Formula; Symmetry; Case; Method; out-of-plane displacement of outer gold atoms (positive away from the slab centre) [Å]
PdAu4; C2/m; (001) surface, ending in Au over Au and Pd; r2SCAN meta-GGA; -0.18